Relaxed structures from a DFT study of interstitial W in Al7BN8 (Cm)

They can include metastable forms and reference structures, such as a clean host or a free molecule. Learned potentials proposed many of the starting structures, and made any amorphous part.

A periodic cell (Al42B6N48W), relaxed in DD-RSH-CAM with forces of up to 0.38 eV/Å left:
97
Lattice="9.7657 0 0.0055 4.8829 -9.1373 0.0027 -0.0177 0 -10.5579" pbc="T T T"
Al 5.003 -6.08 -10.518
N 12.884 -6.12 -10.53
Al 9.886 -3.072 -10.515
N 8.002 -3.031 -10.534
Al 0.235 -0.007 -10.404
N 2.971 -0.007 -10.421
Al 4.837 -0.007 -10.432
N 8.142 -0.007 -10.265
N 5.55 -7.564 -9.578
Al 7.389 -7.592 -9.583
N 10.369 -7.621 -9.621
Al 12.266 -7.587 -9.566
Al 2.507 -4.612 -9.649
N 10.392 -4.62 -9.634
N 5.509 -4.532 -9.636
Al 7.39 -4.539 -9.646
Al 2.506 -1.56 -9.586
Al 7.384 -1.564 -9.568
N 10.433 -1.589 -9.575
N 5.486 -1.53 -9.624
Al 4.971 -4.58 -7.864
Al 9.854 -4.573 -7.861
N 7.947 -7.742 -7.758
Al 4.966 -7.587 -7.829
Al 9.856 -7.631 -7.824
N 3.056 -4.701 -7.813
N 7.939 -4.449 -7.81
Al 9.849 -1.565 -7.827
Al 4.973 -1.521 -7.827
N 3.065 -1.409 -7.761
N 12.812 -7.46 -7.739
N 7.929 -1.69 -7.742
N 5.562 -6.074 -6.985
Al 7.399 -6.076 -6.979
N 10.608 -6.094 -7.012
B 12.244 -6.096 -6.98
Al 2.517 -3.075 -6.982
N 5.725 -3.058 -7.015
B 7.362 -3.056 -6.984
N 10.445 -3.078 -6.983
N 0.836 -0.007 -7.028
B 2.48 -0.007 -6.998
N 5.572 -0.007 -6.976
Al 7.407 -0.007 -6.958
N 12.745 -6.076 -5.421
N 7.862 -3.076 -5.425
N 3.028 -0.007 -5.411
Al 4.877 -6.093 -5.284
N 8.051 -6.071 -5.267
Al 9.92 -6.072 -5.269
N 3.168 -3.08 -5.269
Al 5.037 -3.081 -5.272
Al 9.761 -3.059 -5.282
Al 0.137 -0.008 -5.271
Al 4.915 -0.008 -5.261
N 8.015 -0.008 -5.215
Al 2.513 -1.575 -4.452
N 5.563 -7.595 -4.445
Al 7.396 -7.576 -4.45
Al 12.272 -7.606 -4.369
Al 7.389 -4.61 -4.355
Al 2.506 -4.541 -4.357
N 10.447 -1.557 -4.442
Al 7.389 -1.547 -4.372
N 10.374 -7.619 -4.344
N 5.505 -4.614 -4.341
N 10.388 -4.539 -4.338
N 5.491 -1.533 -4.347
Al 9.634 -7.474 -2.653
N 13.127 -7.397 -2.706
N 8.245 -1.757 -2.71
Al 4.754 -1.677 -2.655
Al 5.239 -7.522 -2.635
N 7.758 -7.403 -2.565
Al 4.953 -4.567 -2.567
Al 9.837 -4.586 -2.565
N 2.878 -1.746 -2.566
Al 10.123 -1.63 -2.631
N 7.929 -4.73 -2.502
N 3.045 -4.421 -2.504
N 4.738 -0.005 -1.791
B 6.129 -0.007 -1.797
N 10.429 -6.12 -1.731
Al 12.282 -6.066 -1.717
N 5.754 -6.017 -1.682
B 7.33 -6.036 -1.728
B 2.448 -3.114 -1.729
Al 7.399 -3.086 -1.72
N 10.638 -3.136 -1.68
N 5.546 -3.033 -1.733
N 0.658 -0.007 -1.702
Al 2.639 -0.005 -1.69
W 7.963 -0.01 -1.72
N 7.913 -6.088 -0.112
N 3.031 -3.063 -0.115
Al 9.798 -6.111 0.005
Al 4.915 -3.042 0.002

A periodic cell (Al42B6N48W, charge -1, net moment 1 μB), relaxed in DD-RSH-CAM with forces of up to 0.38 eV/Å left:
97
Lattice="9.7657 0 0.0055 4.8829 -9.1373 0.0027 -0.0177 0 -10.5579" pbc="T T T"
Al 7.377 -4.63 -9.822
Al 7.378 -1.462 -9.821
Al 2.5 -4.585 -9.716
N 5.499 -4.566 -9.694
N 10.409 -4.593 -9.73
Al 2.5 -1.506 -9.716
N 5.499 -1.526 -9.694
N 10.409 -1.499 -9.73
Al 7.368 -7.679 -9.64
N 5.486 -7.65 -9.646
N 10.369 -7.58 -9.644
Al 12.251 -7.549 -9.637
N 8.07 -4.834 -8.086
N 8.071 -1.258 -8.084
Al 4.945 -7.597 -7.874
Al 9.83 -7.634 -7.872
N 2.979 -4.71 -7.856
Al 4.879 -4.62 -7.929
Al 9.944 -4.645 -7.943
Al 4.877 -1.472 -7.929
N 2.977 -1.38 -7.857
Al 9.944 -1.449 -7.943
N 7.919 -7.813 -7.796
N 12.799 -7.415 -7.793
W 7.508 -3.048 -7.236
N 5.381 -3.046 -7.136
N 10.377 -3.047 -7.073
N 5.73 -9.106 -7.027
B 7.346 -9.131 -7.035
Al 12.276 -9.065 -6.991
Al 7.393 -6.164 -6.994
N 5.55 -6.084 -7.031
N 10.614 -6.125 -7.025
B 12.229 -6.097 -7.032
Al 2.515 -3.046 -7.018
N 5.55 -0.009 -7.031
N 12.777 -6.069 -5.435
B 7.713 -3.045 -5.396
N 3.012 -0.022 -5.441
Al 5.023 -9.131 -5.284
Al 4.896 -6.09 -5.31
N 8.028 -6.142 -5.25
Al 9.905 -6.098 -5.281
N 3.131 -3.046 -5.279
Al 5.063 -3.046 -5.308
Al 4.897 -0.003 -5.311
N 12.911 -9.085 -5.248
Al 9.822 -3.046 -5.245
N 5.523 -7.587 -4.39
Al 7.399 -7.645 -4.386
N 10.404 -7.642 -4.388
Al 12.281 -7.583 -4.384
N 5.483 -4.613 -4.355
N 10.436 -4.581 -4.392
Al 2.531 -4.536 -4.393
Al 2.53 -1.555 -4.393
N 5.483 -1.478 -4.355
N 10.435 -1.51 -4.391
Al 7.347 -4.785 -4.179
Al 7.348 -1.307 -4.18
N 8.098 -3.046 -4.028
N 12.823 -7.662 -2.555
Al 4.967 -7.623 -2.614
N 7.941 -7.566 -2.557
Al 9.85 -7.607 -2.611
Al 4.96 -4.567 -2.581
Al 9.816 -4.595 -2.63
Al 4.96 -1.526 -2.582
Al 9.816 -1.497 -2.629
N 3.048 -4.419 -2.535
N 3.047 -1.672 -2.535
N 7.914 -4.912 -2.395
N 7.914 -1.179 -2.396
Al 7.444 -3.045 -1.894
N 5.561 -9.134 -1.755
N 10.444 -6.095 -1.752
B 2.473 -3.046 -1.777
N 5.592 -3.046 -1.769
N 10.578 -3.046 -1.793
N 10.586 -9.105 -1.744
B 12.258 -9.061 -1.694
B 7.375 -6.168 -1.696
N 5.703 -6.126 -1.746
Al 12.274 -6.064 -1.726
Al 2.509 -0.027 -1.731
N 12.763 -9.031 -0.163
N 7.88 -6.198 -0.166
N 3.025 -3.046 -0.171
N 8.012 -3.046 -0.056
Al 4.894 -9.124 -0.047
Al 9.894 -9.11 -0.011
Al 5.011 -6.12 -0.013
Al 9.777 -6.105 -0.045
N 12.91 -6.085 0.001
Al 4.933 -3.046 -0.048
Al 9.898 -3.046 -0.041
N 3.144 -0.007 -0.005

A periodic cell (Al42B6N48W, charge -2, net moment 2 μB), relaxed in DD-RSH-CAM with forces of up to 0.18 eV/Å left:
97
Lattice="9.7657 0 0.0055 4.8829 -9.1373 0.0027 -0.0177 0 -10.5579" pbc="T T T"
Al 7.39 -4.597 -9.804
Al 7.391 -1.495 -9.804
Al 2.508 -4.582 -9.715
N 5.499 -4.565 -9.695
N 10.421 -4.588 -9.742
Al 2.508 -1.509 -9.715
N 5.499 -1.527 -9.695
N 10.421 -1.504 -9.742
N 5.48 -7.657 -9.647
Al 7.365 -7.676 -9.642
N 10.363 -7.572 -9.646
Al 12.248 -7.553 -9.64
N 8.089 -4.872 -8.113
N 8.091 -1.219 -8.112
Al 9.934 -4.644 -7.962
Al 9.935 -1.448 -7.963
Al 4.943 -7.601 -7.875
Al 9.827 -7.629 -7.873
N 2.992 -4.702 -7.857
Al 4.897 -4.61 -7.923
Al 4.896 -1.481 -7.924
N 2.99 -1.388 -7.857
N 7.917 -7.82 -7.798
N 12.797 -7.408 -7.795
N 5.413 -3.045 -7.12
W 7.55 -3.046 -7.117
N 10.378 -3.046 -7.091
N 5.736 -9.112 -7.034
B 7.349 -9.133 -7.037
Al 12.282 -9.072 -6.997
Al 7.399 -6.157 -7
N 5.551 -6.088 -7.031
N 10.618 -6.118 -7.032
B 12.232 -6.096 -7.033
Al 2.518 -3.046 -7.015
N 5.551 -0.004 -7.031
N 12.775 -6.063 -5.442
N 3.01 -0.029 -5.446
Al 5.018 -9.136 -5.292
Al 9.775 -9.134 -5.308
N 12.911 -9.054 -5.252
N 8.028 -6.174 -5.255
Al 4.892 -6.096 -5.311
Al 9.901 -6.093 -5.289
N 3.146 -3.046 -5.281
Al 5.11 -3.046 -5.291
Al 9.822 -3.046 -5.265
B 7.745 -3.046 -5.248
Al 7.393 -7.659 -4.386
N 5.518 -7.595 -4.391
N 10.4 -7.634 -4.389
Al 12.274 -7.57 -4.384
N 10.442 -4.581 -4.401
Al 2.537 -4.531 -4.394
Al 2.536 -1.56 -4.394
N 10.441 -1.511 -4.401
N 5.463 -4.634 -4.34
N 5.463 -1.459 -4.34
Al 7.341 -4.794 -4.208
Al 7.341 -1.299 -4.209
N 8.132 -3.046 -3.864
Al 9.779 -4.582 -2.65
Al 4.953 -7.63 -2.615
N 7.931 -7.597 -2.562
Al 9.836 -7.6 -2.612
N 12.813 -7.632 -2.559
Al 4.961 -4.575 -2.571
Al 4.96 -1.518 -2.572
Al 9.779 -1.511 -2.649
N 3.047 -4.415 -2.533
N 3.046 -1.677 -2.533
N 7.889 -4.964 -2.411
N 7.889 -1.129 -2.411
Al 7.452 -3.045 -1.946
N 10.429 -6.082 -1.76
B 2.468 -3.046 -1.785
N 5.593 -3.045 -1.774
N 10.587 -3.046 -1.806
N 0.663 -0.009 -1.764
N 10.571 -9.088 -1.74
B 12.244 -9.044 -1.695
B 7.36 -6.185 -1.696
N 5.689 -6.142 -1.741
Al 12.261 -6.049 -1.724
Al 2.496 -0.042 -1.729
N 12.75 -9.032 -0.165
N 7.867 -6.197 -0.168
N 3.033 -3.046 -0.172
Al 4.939 -3.046 -0.052
N 8.03 -3.046 -0.113
Al 9.906 -3.046 -0.06
Al 9.896 -9.109 -0.007
Al 14.645 -9.134 -0.046
Al 5.013 -6.121 -0.009
Al 9.762 -6.095 -0.049
N 12.909 -6.084 0.001
N 3.143 -0.007 -0.004

A periodic cell (Al42B6N48W, charge -3, net moment 3 μB), relaxed in DD-RSH-CAM with forces of up to 0.13 eV/Å left:
97
Lattice="9.7657 0 0.0055 4.8829 -9.1373 0.0027 -0.0177 0 -10.5579" pbc="T T T"
Al 7.392 -4.586 -9.79
Al 7.392 -1.507 -9.789
Al 2.505 -4.589 -9.707
N 5.499 -4.573 -9.701
N 10.423 -4.584 -9.745
Al 2.505 -1.503 -9.708
N 5.499 -1.518 -9.702
N 10.424 -1.508 -9.745
N 5.476 -7.662 -9.647
Al 7.363 -7.67 -9.638
N 10.36 -7.567 -9.645
Al 12.246 -7.559 -9.636
N 8.111 -4.878 -8.125
N 8.112 -1.212 -8.126
Al 9.93 -4.592 -7.951
Al 9.93 -1.499 -7.951
Al 4.938 -7.621 -7.872
Al 9.821 -7.608 -7.869
N 3.011 -4.749 -7.868
Al 4.901 -4.633 -7.93
Al 4.902 -1.458 -7.93
N 3.012 -1.343 -7.868
N 7.909 -7.809 -7.796
N 12.791 -7.421 -7.793
B 12.232 -6.094 -7.052
N 5.249 -3.045 -7.121
W 7.427 -3.045 -7.066
N 10.563 -3.046 -7.125
B 2.466 0 -7.057
N 5.733 -9.127 -7.038
N 10.43 -9.123 -7.026
Al 12.28 -9.098 -7
N 5.548 -6.105 -7.029
Al 7.397 -6.131 -7.003
N 10.616 -6.101 -7.037
Al 2.652 -3.047 -7.026
N 12.775 -6.065 -5.434
Al 9.903 -3.046 -5.372
N 3.01 -0.028 -5.439
Al 9.771 -9.127 -5.307
N 12.911 -9.056 -5.253
N 8.029 -6.173 -5.255
Al 4.889 -6.103 -5.31
Al 9.901 -6.082 -5.293
Al 5.113 -3.046 -5.272
Al 0.135 -0.009 -5.298
N 3.161 -3.046 -5.248
B 7.861 -3.046 -5.218
Al 7.39 -7.657 -4.391
N 5.515 -7.603 -4.392
N 10.397 -7.626 -4.389
Al 12.271 -7.573 -4.388
N 10.447 -4.572 -4.407
Al 2.539 -4.532 -4.387
Al 2.538 -1.56 -4.387
N 10.446 -1.519 -4.406
N 5.454 -4.645 -4.332
N 5.453 -1.446 -4.332
Al 7.335 -4.773 -4.227
Al 7.335 -1.319 -4.226
N 8.109 -3.047 -3.796
Al 9.761 -4.568 -2.666
Al 9.761 -1.524 -2.666
Al 4.946 -7.637 -2.617
N 7.927 -7.609 -2.563
Al 9.83 -7.592 -2.615
N 12.807 -7.622 -2.56
Al 4.961 -4.579 -2.566
Al 4.959 -1.512 -2.566
N 3.049 -4.416 -2.52
N 3.047 -1.677 -2.52
N 7.877 -4.984 -2.415
N 7.877 -1.11 -2.415
Al 7.443 -3.046 -1.957
N 10.417 -6.072 -1.761
B 2.465 -3.047 -1.781
N 5.584 -3.045 -1.769
N 10.588 -3.046 -1.808
N 0.651 -0.018 -1.766
N 10.562 -9.077 -1.734
B 12.239 -9.04 -1.691
N 5.68 -6.151 -1.736
B 7.356 -6.19 -1.694
Al 12.248 -6.046 -1.723
Al 2.482 -0.047 -1.728
N 12.742 -9.037 -0.167
N 7.86 -6.192 -0.17
N 3.036 -3.047 -0.161
N 8.032 -3.046 -0.123
Al 9.908 -3.046 -0.062
Al 9.887 -9.101 -0.004
Al 5.004 -6.127 -0.006
Al 9.757 -6.085 -0.045
N 12.902 -6.09 -0.001
Al 4.941 -3.046 -0.044
N 3.136 -0.002 -0.006
Al 9.757 -0.006 -0.044

A periodic cell (Al42B6N48W, charge -4, net moment 2 μB), relaxed in DD-RSH-CAM with forces of up to 0.18 eV/Å left:
97
Lattice="9.7657 0 0.0055 4.8829 -9.1373 0.0027 -0.0177 0 -10.5579" pbc="T T T"
N 7.99 -9.132 -10.542
Al 2.507 -4.582 -9.785
Al 7.382 -4.597 -9.787
N 10.414 -4.585 -9.759
N 10.36 -7.58 -9.668
Al 12.25 -7.556 -9.706
N 5.494 -4.574 -9.699
Al 2.497 -1.492 -9.684
N 5.483 -1.533 -9.68
Al 7.379 -1.525 -9.748
N 10.409 -1.497 -9.72
Al 7.365 -7.656 -9.637
N 5.484 -7.648 -9.65
N 8.084 -4.876 -8.1
N 8.095 -1.215 -8.061
Al 9.936 -4.644 -7.976
Al 4.936 -7.592 -7.877
Al 9.827 -7.631 -7.891
N 12.794 -7.424 -7.879
N 2.986 -4.687 -7.945
Al 4.883 -4.622 -7.93
Al 4.889 -1.482 -7.912
Al 9.939 -1.449 -7.936
N 7.918 -7.819 -7.792
N 2.985 -1.379 -7.83
W 7.527 -3.044 -7.158
N 10.597 -6.124 -7.08
B 12.24 -6.099 -7.118
N 5.376 -3.052 -7.118
N 10.402 -3.055 -7.096
N 5.736 -9.106 -7.024
Al 12.292 -9.032 -6.971
Al 7.393 -6.157 -6.98
N 5.547 -6.089 -7.017
Al 2.538 -3.08 -7.004
B 2.473 0.001 -7.024
N 5.557 0 -7.031
N 12.744 -6.059 -5.678
N 3.026 -0.037 -5.437
Al 5.014 -9.128 -5.277
Al 9.799 -9.124 -5.296
Al 4.826 -6.092 -5.267
Al 9.941 -6.097 -5.3
N 3.138 -3.096 -5.251
Al 9.838 -3.06 -5.263
Al 5.087 -3.049 -5.289
B 7.754 -3.021 -5.294
N 12.911 -9.001 -5.213
N 8.049 -6.17 -5.25
Al 7.408 -7.656 -4.374
N 5.545 -7.605 -4.392
N 10.425 -7.631 -4.389
N 5.499 -4.607 -4.36
N 10.457 -4.586 -4.403
Al 2.537 -1.588 -4.384
N 10.439 -1.514 -4.397
Al 12.349 -7.414 -4.289
Al 2.594 -4.686 -4.317
N 5.474 -1.463 -4.339
Al 7.357 -4.782 -4.208
Al 7.353 -1.27 -4.181
N 8.123 -3.047 -3.918
Al 4.875 -7.588 -2.631
N 7.957 -7.571 -2.552
Al 9.88 -7.613 -2.611
Al 4.879 -4.613 -2.608
Al 9.823 -4.581 -2.649
Al 4.947 -1.538 -2.567
Al 9.779 -1.496 -2.634
N 3.036 -1.608 -2.526
N 12.752 -7.868 -2.412
N 7.917 -4.945 -2.407
N 3.004 -4.224 -2.435
N 7.887 -1.223 -2.368
Al 12.333 -6.062 -1.925
Al 7.441 -3.075 -1.933
N 5.536 -9.117 -1.761
N 10.462 -6.085 -1.777
N 5.578 -3.077 -1.779
B 2.467 -2.974 -1.754
N 10.559 -3.008 -1.787
Al 7.37 -9.135 -1.722
B 12.266 -9.114 -1.657
B 7.375 -6.173 -1.701
N 5.721 -6.14 -1.742
N 5.658 -0.001 -1.727
N 7.885 -6.186 -0.162
N 12.747 -9.098 -0.112
Al 9.786 -6.095 -0.079
N 12.905 -6.086 -0.083
Al 4.929 -3.051 -0.056
N 8.016 -3.058 -0.089
N 3.026 -2.992 -0.134
Al 9.886 -3.035 -0.053
Al 9.88 -9.125 -0.007
Al 14.637 -9.131 -0.043
Al 5.002 -6.119 -0.033

A periodic cell (Al42B6N48W, charge -2), relaxed in DD-RSH-CAM with forces of up to 0.35 eV/Å left:
97
Lattice="9.7657 0 0.0055 4.8829 -9.1373 0.0027 -0.0177 0 -10.5579" pbc="T T T"
Al 7.368 -4.624 -9.821
Al 7.368 -1.468 -9.82
Al 2.506 -4.583 -9.712
N 5.49 -4.564 -9.699
N 10.416 -4.591 -9.742
Al 2.506 -1.509 -9.713
N 5.49 -1.526 -9.699
N 10.416 -1.499 -9.742
N 5.477 -7.655 -9.648
Al 7.361 -7.682 -9.637
N 10.36 -7.573 -9.644
Al 12.244 -7.546 -9.635
N 8.074 -4.885 -8.125
N 8.072 -1.209 -8.123
Al 9.914 -4.657 -7.964
Al 9.913 -1.433 -7.964
Al 4.937 -7.598 -7.875
Al 9.82 -7.631 -7.872
N 3 -4.701 -7.86
Al 4.928 -4.59 -7.91
Al 4.929 -1.499 -7.91
N 3.002 -1.391 -7.86
N 7.912 -7.825 -7.795
N 12.794 -7.406 -7.793
N 5.474 -3.044 -7.117
W 7.795 -3.047 -7.065
N 10.377 -3.045 -7.137
N 5.734 -9.112 -7.034
Al 12.263 -9.071 -7.003
Al 7.381 -6.159 -7.006
N 5.543 -6.091 -7.031
N 10.616 -6.115 -7.032
B 12.234 -6.092 -7.035
Al 2.519 -3.047 -7.031
B 2.469 -0.003 -7.042
N 5.543 0 -7.03
N 12.772 -6.063 -5.436
N 3.008 -0.031 -5.44
Al 9.773 -9.135 -5.31
N 12.903 -9.062 -5.257
N 8.019 -6.166 -5.26
Al 4.89 -6.095 -5.314
Al 9.892 -6.083 -5.292
N 3.14 -3.046 -5.291
Al 5.102 -3.046 -5.315
Al 9.848 -3.046 -5.307
Al 0.127 -0.007 -5.297
B 7.808 -3.047 -5.2
Al 7.385 -7.658 -4.393
N 5.509 -7.597 -4.395
N 10.391 -7.63 -4.393
Al 12.266 -7.572 -4.39
N 10.436 -4.57 -4.4
Al 2.531 -4.531 -4.396
Al 2.531 -1.562 -4.396
N 10.434 -1.521 -4.4
N 5.469 -4.626 -4.35
N 5.469 -1.465 -4.35
Al 7.341 -4.798 -4.195
Al 7.341 -1.295 -4.195
N 8.072 -3.046 -3.813
Al 4.95 -7.631 -2.618
N 7.927 -7.599 -2.565
Al 9.833 -7.598 -2.616
N 12.808 -7.634 -2.562
Al 4.962 -4.571 -2.576
Al 9.781 -4.584 -2.646
Al 4.961 -1.52 -2.576
Al 9.781 -1.507 -2.645
N 3.048 -4.416 -2.537
N 3.045 -1.678 -2.537
N 7.892 -4.976 -2.397
N 7.893 -1.118 -2.397
Al 7.444 -3.046 -1.936
N 10.429 -6.085 -1.762
B 2.468 -3.048 -1.782
N 5.589 -3.045 -1.773
N 10.576 -3.045 -1.803
N 0.663 -0.006 -1.767
N 10.566 -9.085 -1.74
B 12.249 -9.03 -1.693
B 7.365 -6.201 -1.695
N 5.685 -6.142 -1.744
Al 12.258 -6.049 -1.725
Al 2.493 -0.044 -1.729
N 12.752 -9.021 -0.165
N 7.869 -6.209 -0.168
N 3.028 -3.047 -0.175
Al 4.885 -9.13 -0.054
Al 9.767 -6.099 -0.052
Al 4.934 -3.045 -0.054
N 8.016 -3.046 -0.08
Al 9.901 -3.045 -0.05
Al 9.886 -9.108 -0.006
Al 5.003 -6.12 -0.009
N 12.904 -6.082 -0.001
N 3.139 -0.009 -0.006

A periodic cell (Al42B6N48W, charge -3, net moment 1 μB), relaxed in DD-RSH-CAM with forces of up to 0.23 eV/Å left:
97
Lattice="9.7657 0 0.0055 4.8829 -9.1373 0.0027 -0.0177 0 -10.5579" pbc="T T T"
Al 7.378 -4.609 -9.81
Al 7.378 -1.482 -9.811
Al 2.506 -4.581 -9.703
N 5.491 -4.566 -9.702
N 10.421 -4.587 -9.743
Al 2.505 -1.51 -9.703
N 5.49 -1.525 -9.703
N 10.42 -1.504 -9.743
N 5.469 -7.66 -9.649
Al 7.355 -7.672 -9.637
N 10.351 -7.569 -9.647
Al 12.238 -7.556 -9.635
N 8.083 -4.935 -8.156
N 8.082 -1.158 -8.156
Al 9.894 -4.652 -7.964
Al 9.894 -1.44 -7.964
Al 4.931 -7.608 -7.874
Al 9.814 -7.622 -7.873
N 3.008 -4.699 -7.857
Al 4.935 -4.589 -7.908
Al 4.934 -1.501 -7.91
N 3.007 -1.391 -7.858
N 7.908 -7.831 -7.797
N 12.789 -7.397 -7.796
N 5.476 -3.045 -7.121
N 10.376 -3.046 -7.128
N 5.736 -9.119 -7.038
N 10.426 -9.131 -7.028
Al 12.27 -9.074 -7.005
Al 7.386 -6.155 -7.007
N 5.543 -6.098 -7.03
N 10.619 -6.111 -7.036
B 12.235 -6.085 -7.04
Al 2.516 -3.046 -7.024
W 7.778 -3.047 -7.011
B 2.47 -0.006 -7.047
N 12.777 -6.057 -5.442
N 3.013 -0.035 -5.446
Al 9.774 -9.13 -5.309
N 12.908 -9.031 -5.259
N 8.024 -6.198 -5.261
Al 4.89 -6.1 -5.312
Al 9.894 -6.077 -5.298
N 3.158 -3.046 -5.29
Al 5.159 -3.047 -5.311
Al 9.855 -3.046 -5.28
Al 0.129 -0.015 -5.303
B 7.824 -3.047 -5.123
Al 7.382 -7.672 -4.39
N 5.51 -7.606 -4.394
N 10.391 -7.624 -4.392
Al 12.264 -7.557 -4.388
N 10.464 -4.582 -4.4
Al 2.552 -4.528 -4.395
Al 2.552 -1.564 -4.394
N 10.463 -1.51 -4.399
N 5.462 -4.64 -4.34
N 5.463 -1.454 -4.34
Al 7.348 -4.8 -4.23
Al 7.35 -1.293 -4.231
N 8.218 -3.047 -3.733
Al 9.745 -4.556 -2.669
Al 9.746 -1.536 -2.668
Al 4.937 -7.642 -2.619
N 7.916 -7.614 -2.565
Al 9.82 -7.588 -2.617
N 12.798 -7.614 -2.562
Al 4.966 -4.58 -2.572
Al 4.966 -1.513 -2.574
N 3.053 -4.41 -2.528
N 3.052 -1.681 -2.528
N 7.861 -4.996 -2.416
N 7.861 -1.097 -2.417
Al 7.447 -3.046 -1.943
N 10.411 -6.066 -1.767
B 2.467 -3.046 -1.779
N 5.59 -3.046 -1.775
N 10.589 -3.047 -1.802
N 0.646 -0.025 -1.772
N 10.552 -9.072 -1.738
B 12.228 -9.021 -1.7
N 5.67 -6.158 -1.739
B 7.345 -6.208 -1.701
Al 12.244 -6.035 -1.725
Al 2.479 -0.057 -1.73
N 12.739 -9.021 -0.179
N 7.855 -6.207 -0.182
N 3.032 -3.045 -0.167
Al 9.752 -6.088 -0.052
Al 4.935 -3.046 -0.053
N 8.023 -3.046 -0.112
Al 9.904 -3.046 -0.056
Al 9.752 -0.003 -0.052
Al 9.878 -9.106 -0.006
Al 4.996 -6.123 -0.007
N 12.893 -6.083 0.002
N 3.127 -0.007 -0.003

A periodic cell (Al42B6N48W), relaxed in HSE06 with forces of up to 0.15 eV/Å left:
97
Lattice="9.7657 0 0.0055 4.8829 -9.1373 0.0027 -0.0177 0 -10.5579" pbc="T T T"
Al 5.032 -6.112 -10.552
N 8.046 -9.102 -10.548
Al 9.915 -9.103 -10.549
N 12.929 -6.112 -10.545
Al 4.905 -3.039 -10.541
N 8.008 -3.039 -10.491
Al 9.895 -3.039 -10.547
Al 2.506 -4.606 -9.733
N 10.437 -4.588 -9.722
Al 2.506 -1.47 -9.733
N 10.437 -1.489 -9.723
N 5.496 -7.647 -9.618
Al 7.381 -7.642 -9.632
N 10.38 -7.568 -9.616
Al 12.264 -7.571 -9.63
N 5.482 -4.563 -9.625
Al 7.377 -4.577 -9.648
N 5.481 -1.515 -9.625
Al 7.377 -1.502 -9.648
N 8.237 -4.789 -7.988
N 8.236 -1.291 -7.988
Al 4.747 -4.705 -7.932
Al 10.12 -4.66 -7.909
Al 4.744 -1.372 -7.933
Al 10.119 -1.418 -7.91
N 7.92 -7.762 -7.779
Al 4.942 -7.599 -7.844
Al 9.826 -7.617 -7.843
N 12.801 -7.451 -7.776
N 2.864 -4.781 -7.845
N 2.862 -1.294 -7.847
N 4.729 -3.037 -7.072
B 6.125 -3.038 -7.075
B 7.322 -9.067 -7.005
Al 12.271 -9.099 -6.994
N 5.745 -9.047 -6.96
N 10.63 -6.17 -6.958
N 5.537 -6.063 -7.011
Al 7.388 -6.116 -6.998
B 12.206 -6.146 -7.002
Al 2.634 -3.037 -6.97
W 7.953 -3.042 -6.998
N 10.42 -3.037 -6.976
N 5.537 -0.016 -7.012
N 7.903 -9.118 -5.394
N 12.786 -6.095 -5.39
Al 4.905 -6.073 -5.276
N 8.012 -6.061 -5.255
Al 4.905 -0.005 -5.277
N 8.011 -0.016 -5.254
Al 5.011 -9.111 -5.239
Al 9.895 -6.104 -5.237
Al 4.854 -3.039 -5.16
N 2.981 -3.039 -5.141
Al 10.015 -3.039 -5.123
N 8.149 -3.038 -4.986
N 10.4 -7.653 -4.354
N 5.517 -7.562 -4.357
Al 7.399 -7.571 -4.367
Al 12.281 -7.643 -4.364
Al 2.516 -4.593 -4.307
N 5.496 -4.562 -4.344
Al 7.391 -4.597 -4.289
N 10.44 -4.621 -4.296
Al 2.516 -1.484 -4.308
N 5.495 -1.515 -4.344
Al 7.39 -1.481 -4.288
N 10.44 -1.456 -4.296
Al 4.978 -7.609 -2.585
Al 9.861 -7.606 -2.582
N 12.829 -7.736 -2.528
N 7.947 -7.478 -2.532
N 7.936 -4.723 -2.46
Al 4.981 -4.553 -2.548
Al 9.856 -4.596 -2.548
N 3.072 -4.439 -2.48
N 3.071 -1.637 -2.48
Al 4.98 -1.525 -2.548
Al 9.856 -1.482 -2.547
N 7.936 -1.354 -2.46
N 5.569 -9.104 -1.706
Al 7.407 -9.107 -1.702
N 10.618 -9.126 -1.735
B 12.254 -9.126 -1.703
N 5.736 -6.089 -1.738
B 7.371 -6.088 -1.706
N 10.452 -6.11 -1.704
Al 12.29 -6.107 -1.699
B 2.49 -3.038 -1.721
N 5.581 -3.038 -1.697
Al 7.417 -3.038 -1.677
N 10.612 -3.038 -1.746
N 12.749 -9.107 -0.144
N 7.867 -6.108 -0.147
N 3.035 -3.039 -0.137
Al 4.883 -9.125 -0.005
Al 9.766 -6.09 -0.003
